Simulation summary

Calculations on ZnAl2Te4 (space group I-4) with PBEsol yield an energy difference ΔE with respect to the P-42m phase of -5.82 meV per atom.